When SiFI3(ads) → SiFI2(ads) + I(ads) on Ni-terminated δ-Ni2Si(100) (axes b < a < c) is calculated with RPBE//rev-vdW-DF2, the activation barrier from the adsorbed reactant is 0.17 eV and the energy of the transition state relative to the gas-phase reactant is -0.30 eV. We ran RPBE//rev-vdW-DF2 on the surface reaction HN(CH3)2_ads → N(CH3)2_ads + H_ads on C54-type TiSi2(131) terminated by both Si and Ti atoms (axis convention a < b < c) and found that its activation barrier from the adsorbed reactant is 1.00 eV and its energy of the transition state relative to the gas-phase reactant is 0.06 eV. When cyclo[CH(SiH3)CHCHCHCH]* → cyclo[CH(SiH2)CHCHCHCH]* + H* on Si-terminated PtSi(011) (b < a < c) is calculated with optB88-vdW//rev-vdW-DF2 (remark: the same calculation in rev-vdW-DF2 missed its lab check; DFT didn't follow the whole path), the activation barrier from the adsorbed reactant is 0.55 eV and the energy of the transition state relative to the gas-phase reactant is -1.48 eV. When the reaction SiClF* → SiF* + Cl* on Si-terminated TaSi2(10-12) is calculated with rev-vdW-DF2 (remark: this method missed its lab check; the saddle is mainly another motion than the bond's breaking), the activation barrier from the adsorbed reactant is 0.29 eV.